DFT results

Q: What does LAK + Landauer transport give for a symmetric Σ5 [001] tilt grain boundary on the (310) plane of CsCl-type NiAl containing P in place of Al (3.86 solute atoms/nm²) (remark: the same calculation in r2SCAN missed its lab check on pure metals' clean boundaries; the solute changed the boundary's structure; may not be converged)?
A: The excess specific resistance relative to the clean boundary is 0.449 fΩ m², the RA product is 1.04 fΩ m², the 1 − T̄ (T̄ = mean electron transmission probability) is 51.0 % and the area-normalized Landauer conductance is 0.4887 ×10¹⁵ S/m².

Q: What does LAK + Landauer transport give for P at the Σ3 (110) twist grain boundary in bcc Mo (substituting for Mo, 1.19 solute atoms per nm²) (remark: the same calculation in r2SCAN missed its lab check on pure metals' clean boundaries; may not be converged)?
A: The excess specific resistance relative to the clean boundary is 0.198 fΩ m², the RA product is 0.990 fΩ m², the 1 − T̄ (T̄ = mean electron transmission probability) is 52.4 % and the area-normalized Landauer conductance is 0.5294 ×10¹⁵ S/m².

Task: estimate the PBEsol + Landauer transport result for Al at the Σ27 (115)[1-10] symmetric tilt grain boundary in fcc Cu (substituted for Cu, areal solute concentration 1.0 atoms/nm²) (remark: the same calculation in r2SCAN missed its lab check on pure metals' clean boundaries; may depend on the cell's size; may not be converged; the boundary changed form in its last relaxation).
Answer: excess specific resistance relative to the clean boundary 0.011 fΩ m², RA product 0.132 fΩ m², 1 − T̄ (T̄ = mean electron transmission probability) 13.0 % and area-normalized Landauer conductance 0.9851 ×10¹⁵ S/m²

Task: estimate the r2SCAN + Landauer transport result for W on the Sc site at the Σ5 (210)[001] symmetric tilt grain boundary of L1_2 Al<sub>3</sub>Sc (0.89 solute atoms/nm²) (remark: this method missed its lab check on pure metals' clean boundaries; may not be converged).
Answer: excess specific resistance relative to the clean boundary 0.1 fΩ m², RA product 1.64 fΩ m², 1 − T̄ (T̄ = mean electron transmission probability) 48.6 % and area-normalized Landauer conductance 0.2963 ×10¹⁵ S/m²